Crystal & Symmetry & Functional & Average DOS within approximately ±0.4 eV of the Fermi level [states/eV per atom] \\
\hline
CdAuSb & P4/nmm & r²SCAN & 0.289 \\